DFT results

At the r2SCAN with semicore states level, an O atom (bonded to 4 In at 2.16 to 2.22 Å) in amorphous indium gallium zinc oxide with an atomic ratio of In:Ga:Zn = 2:1:1 (pristine structure from quench run 3) (remark: such values missed their lab check; a learned potential made the glass) shows a ¹⁷O quadrupole coupling constant (C_Q) of -1.20 MHz.

At the HSE06 on r2SCAN geometries level, an O atom (bonded to 1 Ga and 2 Zn at 1.84 to 1.93 Å) in InGaZnO4 in a low-density amorphous state at 5.53 g/cm³ (pristine structure from quench run 5) (remark: such values missed their lab check; a learned potential made the glass) shows a ¹⁷O quadrupole coupling constant (C_Q) of 5.59 MHz.

According to r2SCAN, an O atom (bonded to 1 Ga and 2 Zn; 3.22 Å from the defect) at an O vacancy holding two H (charge 0; as two H on metals; the missing O was bonded to 1 Ga and 3 Zn; nearest metals Ga at 1.8 Å, Zn at 2.0 Å, Zn at 2.2 Å, Zn at 2.2 Å and Ga at 3.0 Å) in amorphous indium gallium zinc oxide with an atomic ratio of In:Ga:Zn = 1:3:2 (remark: such values missed their lab check; a learned potential made the glass) has a ¹⁷O quadrupole coupling constant (C_Q) of 4.69 MHz and an EFG asymmetry parameter η of 0.76.

According to HSE06 on r2SCAN geometries, an O atom (bonded to 1 In, 1 Ga and 2 Zn; 3.74 Å from the defect) at interstitial H (charge -1; as a hydroxyl; nearest metals Ga at 2.5 Å, In at 2.5 Å, In at 2.6 Å, In at 2.7 Å and Zn at 2.8 Å) in amorphous indium gallium zinc oxide with an atomic ratio of In:Ga:Zn = 1:1:4 (remark: such values missed their lab check; a learned potential made the glass; it may ionize in a larger cell; metals trap two of the electrons, and in HSE06 such forms are almost never as stable as charge +1; includes a lasting rearrangement of the glass; the sign means little, as η is near 1) has a ¹⁷O quadrupole coupling constant (C_Q) of 3.04 MHz.

At the HSE06 on r2SCAN geometries level, an O atom (bonded to 1 In and 3 Zn at 1.96 to 2.24 Å) in amorphous indium gallium zinc oxide with an atomic ratio of In:Ga:Zn = 5:1:3 (pristine structure from quench run 3) (remark: such values missed their lab check; a learned potential made the glass) shows a ¹⁷O quadrupole coupling constant (C_Q) of 3.38 MHz.

At the HSE06 on r2SCAN geometries level, an O atom (bonded to 3 In and 1 Zn at 1.97 to 2.32 Å) in amorphous indium gallium zinc oxide with an atomic ratio of In:Ga:Zn = 3:1:2 (pristine structure from quench run 7) (remark: such values missed their lab check; a learned potential made the glass) shows a ¹⁷O quadrupole coupling constant (C_Q) of -3.98 MHz.

At the LAK on r2SCAN geometries level, an O atom (bonded to 1 In and 2 Ga; 3.11 Å from the defect) at an O vacancy holding one H (charge +1; as H on metal; the missing O was bonded to 4 Ga; nearest metals Ga at 1.8 Å, Ga at 2.0 Å, Ga at 2.2 Å, Ga at 2.2 Å and Ga at 3.3 Å) in amorphous indium gallium oxide with an atomic In:Ga ratio of 1:2 (remark: such values missed their lab check; a learned potential made the glass) shows a ¹⁷O quadrupole coupling constant (C_Q) of 5.21 MHz.

At the r2SCAN level, an O atom (bonded to 1 In and 2 Zn at 1.82 to 2.05 Å) in amorphous indium gallium zinc oxide with an atomic ratio of In:Ga:Zn = 1:1:2 (pristine structure from quench run 4) (remark: such values missed their lab check; a learned potential made the glass) shows a ¹⁷O quadrupole coupling constant (C_Q) of 5.09 MHz and an EFG asymmetry parameter η of 0.50.